DFT results

| crystal | case | method | mean density of states in a window of roughly ±0.4 eV centred on E_F [states/eV per atom] |
|---|---|---|---|
| Ti3C2Ge MAX phase | +1.6% biaxial strain in the (0001) plane | HISS+SOC | 0.259 |